Computed values

Formula; System; Method; Remark; Result
(-121) twin boundary in monoclinic HfO2; -; DFT-PBEsol; not checked against measurements; interfacial work of separation 1.76 J m⁻²
the C54 TiSi2(001) / 6.8 O atoms per nm² / C54 TiSi2(001) junction; listed from the bottom up, close-packed rows parallel, with a the shortest axis and c the longest; RPBE; "the same calculation in r2SCAN missed its lab check; an idealized interface; the parted faces rebuild; a lower structure may exist"; separation energy per unit area at the weakest plane 0.95 J m⁻²
the (103)[010] symmetric tilt grain boundary in C11b MoSi2; -; DFT-PBEsol; not checked against measurements; interfacial work of separation 4.33 J m⁻²
the (302)[010] symmetric tilt grain boundary in rutile SnO2; -; DFT-HSE06; "not checked against measurements; a lower structure may exist"; interfacial work of separation 1.42 J m⁻²
two hcp ruthenium(0001) electrodes joined by 12.3 fluorine atoms per square nanometre; written bottom/top, parallel close-packed rows; RPBE; "the same calculation in r2SCAN missed its lab check; an idealized interface"; separation energy per unit area at the weakest plane 0.78 J m⁻²
[1-10] symmetric tilt boundary Σ11(332) in BCC tungsten; -; DFT-PBEsol; not checked against measurements; interfacial work of separation 5.45 J m⁻²
pair of cubic L1_2 Al3Sc(111) leads joined through 11.5 × 10¹⁴ atoms cm⁻² of fluorine; listed from the bottom up, close-packed rows parallel, the two leads twinned; DFT-PBEsol; "the same calculation in r2SCAN missed its lab check; an idealized interface; the parted faces rebuild; a lower structure may exist"; separation energy per unit area at the weakest plane 0.90 J m⁻²
the Σ9 (110) twist grain boundary in fcc Ir; -; DFT-PBEsol; "not checked against measurements; the cut leaves faces that lie above the crystal's plain ones"; interfacial work of separation 4.81 J m⁻²